1. Au1 Bi1 Ca1 in Cmc21, #36, Cd dopant on an Au site (Cd_Au), on 1 of 8 sublattice sites: DFT-r2SCAN (remark: doubtful: the cells may differ in a second way, such as a distortion that only some of them made, so their differences needn't come from the stated change) a-axis length 4.778 Å, cell parameter along the b axis 8.328 Å, c 8.227 Å, lattice volume change on a per-atom basis 4.138 %
2. Rh4Cu2B3 in Amm2: DFT-r2SCAN a-axis length 2.783 Å, cell parameter along the b axis 2.820 Å, c 25.15 Å
3. stannite-type CZTS, W dopant on a Cu site (W_Cu), on 1 of 8 sublattice sites: DFT-r2SCAN a-axis length 5.457 Å, c 10.95 Å, average bond length at the dopant site (4 nearest neighbors) 2.288 Å, lattice volume change on a per-atom basis 2.824 %
4. Pt1 S4 Se2 Sn2, two-dimensional crystal: DFT-HSE06 a-axis length 3.667 Å, cell parameter along the b axis 18.95 Å, vertical distance between the top and bottom atoms 3.061 Å
5. Pd5 Sn7 in I4mm, #107: DFT-r2SCAN a-axis length 8.745 Å, c 6.616 Å
6. Al1 Cu2 In1 S4 in C2, #5: DFT-HSE06 a-axis length 7.702 Å, cell parameter along the b axis 10.82 Å, c 5.449 Å, ρ 4.105 g cm⁻³, mean distance to the closest neighbouring atom 2.312 Å, average distance from In to its 4 nearest neighbors 2.469 Å
7. Ga1 Mg1 Pt6 in P4/mmm, #123: DFT-r2SCAN a-axis length 3.922 Å, c 7.821 Å
8. B4 Nb3 in C2/m, #12, C dopant on a B site (C_B) (3-fold site), on 1 of 20 sublattice sites: DFT-r2SCAN a-axis length 4.563 Å, cell parameter along the b axis 14.03 Å, c 3.140 Å, average bond length at the dopant site (3 nearest neighbors) 1.801 Å, lattice volume change on a per-atom basis -0.418 %
9. Cd1 Hg6 Se1 Te6 in Imm2, #44: DFT-r2SCAN a-axis length 4.614 Å, cell parameter along the b axis 32.25 Å, c 6.497 Å
10. 15R-zinc sulfide in R3m, #160, Ag dopant on a Zn site (Ag_Zn) (site 4 of 5), on 1 of 15 sublattice sites: DFT-r2SCAN a-axis length 3.812 Å, c 47.15 Å, average bond length at the dopant site (4 nearest neighbors) 2.478 Å, lattice volume change on a per-atom basis 0.992 %
11. BaCaZn in P21/m: DFT-r2SCAN a-axis length 4.499 Å, cell parameter along the b axis 4.491 Å, c 11.85 Å, ρ 3.431 g cm⁻³, mean distance to the closest neighbouring atom 3.067 Å, average distance from Zn to its 2 nearest neighbors 2.606 Å
12. Ag2 Hg1 Se2 Si1 Te2 in C2, #5: DFT-r2SCAN a-axis length 13.55 Å, cell parameter along the b axis 6.107 Å, c 6.073 Å
13. AlB2-type scandium diboride, Cl dopant on a B site (Cl_B), on 1 of 16 sublattice sites: DFT-r2SCAN a-axis length 3.184 Å, c 3.575 Å, average bond length at the dopant site (3 nearest neighbors) 2.254 Å, lattice volume change on a per-atom basis 4.074 %
14. In3 O2 Ti9 in P-3m1, #164: DFT-r2SCAN a-axis length 5.884 Å, c 7.258 Å
15. Mn1 Ti1 V1 W1 in F-43m, #216: DFT-r2SCAN a-axis length 6.035 Å
16. Ga3NAs2 in C2221: DFT-r2SCAN a-axis length 5.306 Å, cell parameter along the b axis 15.56 Å, c 5.275 Å
17. Au4 Bi2 In3 Sb3 in Cm, #8, Pb dopant on a Bi site (Pb_Bi) (next to 4 Au and 6 Sb), on 1 of 6 sublattice sites: DFT-PBEsol a-axis length 7.991 Å, cell parameter along the b axis 4.608 Å, c 16.86 Å, average bond length at the dopant site (10 nearest neighbors) 3.291 Å, lattice volume change on a per-atom basis 0.028 %
18. CaRh2Al2 in P4/mbm: DFT-r2SCAN a-axis length 7.442 Å, c 2.913 Å, ρ 6.171 g cm⁻³, mean distance to the closest neighbouring atom 2.648 Å, minimum atomic pair distance r_min 2.604 Å
19. Ti2VMo5 in I4/mmm: DFT-r2SCAN a-axis length 6.256 Å, c 6.234 Å
20. CuHg2AlS4 in I-4, Bi substituting for Hg (site 2 of 2), 1 in 10: DFT-r2SCAN a-axis length 5.737 Å, c 10.76 Å, average bond length at the dopant site (4 nearest neighbors) 2.772 Å, lattice volume change on a per-atom basis 1.458 %
21. Al3 Co2 Pd1 in P4/mmm, #123: DFT-r2SCAN a-axis length 2.806 Å, c 9.347 Å, ρ 6.887 g cm⁻³, mean distance to the closest neighbouring atom 2.490 Å, minimum atomic pair distance r_min 2.455 Å
22. PtS in P42/m, Sc substituting for Pt (site 2 of 3), 1 in 16: DFT-r2SCAN a-axis length 6.512 Å, c 6.613 Å, average bond length at the dopant site (4 nearest neighbors) 2.562 Å, lattice volume change on a per-atom basis 1.891 %
23. Zr8C5N3 in R-3m, Cl substituting for N, 1 in 6: DFT-r2SCAN a-axis length 6.654 Å, c 16.34 Å, average bond length at the dopant site (6 nearest neighbors) 2.530 Å, lattice volume change on a per-atom basis 2.772 %
24. C1 N4 Y5 in R-3m, #166: DFT-r2SCAN a-axis length 3.470 Å, c 43.25 Å
25. H1 In1 Sn1 Sr1 in P3m1, #156: DFT-HSE06 a-axis length 4.669 Å, c 5.257 Å, ρ 5.389 g cm⁻³, mean distance to the closest neighbouring atom 2.342 Å, average distance from Sr to its 3 nearest neighbors 2.716 Å
26. stannite Cu2HgSiTe4, Sn dopant on a Hg site (Sn_Hg), on 1 of 4 sublattice sites: DFT-r2SCAN a-axis length 6.230 Å, c 11.74 Å, average bond length at the dopant site (4 nearest neighbors) 3.018 Å, lattice volume change on a per-atom basis 1.698 %
27. Al4 Cr1 Ga2 Ti1 in P4/mmm, #123: DFT-PBEsol a-axis length 3.763 Å, c 8.384 Å, ρ 4.858 g cm⁻³, mean distance to the closest neighbouring atom 2.661 Å, average distance from Al to its 12 nearest neighbors 2.765 Å, average distance from Ga to its 12 nearest neighbors 2.765 Å
28. thortveitite (scandium disilicate) in C2/m, #12, Bi dopant on a Si site (Bi_Si), on 1 of 8 sublattice sites: DFT-r2SCAN a-axis length 6.519 Å, cell parameter along the b axis 8.609 Å, c 4.775 Å, average bond length at the dopant site (4 nearest neighbors) 2.075 Å, lattice volume change on a per-atom basis 3.030 %
29. Ba1 O8 S2 Sr1 in P-3m1, #164: DFT-HSE06 a-axis length 5.422 Å, c 8.061 Å
30. ScNbB3 in Cmcm: DFT-r2SCAN a-axis length 3.425 Å, cell parameter along the b axis 19.66 Å, c 3.125 Å, ρ 5.377 g cm⁻³, mean distance to the closest neighbouring atom 2.076 Å, minimum atomic pair distance r_min 1.799 Å
31. Pt5 Sn1 in Cmmm, #65: DFT-r2SCAN a-axis length 4.025 Å, cell parameter along the b axis 11.88 Å, c 4.002 Å, ρ 18.98 g cm⁻³, mean distance to the closest neighbouring atom 2.796 Å, minimum atomic pair distance r_min 2.795 Å
32. Ga1 K1 Po2 in I4/mcm, #140: DFT-HSE06 a-axis length 8.855 Å, c 7.189 Å, ρ 6.208 g cm⁻³, mean distance to the closest neighbouring atom 2.965 Å, minimum atomic pair distance r_min 2.755 Å